Computed values

With PBEsol, we obtain for Pb3Sn2S5 (C2/m) (+2.25% shear strain between [100] and [010]) an energy relative to the unstrained cell of 0.730 meV/atom and a shear stress of 0.425 GPa.
Calculations on disodium oxide (Fm-3m) (+3% shear strain between [001] and [110]) with r²SCAN+D3(BJ) yield an energy relative to the unstrained cell of 1.059 meV/atom and a shear stress of 0.938 GPa.